SCAN run on monoclinic Sc2TaNbO8 (P2, monoclinic) (remark: doubtful) finished: directional harmonic mean hole mass ⟨1/mh*⟩⁻¹ = 2.615 m₀
r2SCAN+D3(BJ)-ATM run on monoclinic InGa5Se5S (Cm, monoclinic), free-standing 2D crystal, 2 monolayers finished: directional harmonic mean hole mass ⟨1/mh*⟩⁻¹ = 3.731 m₀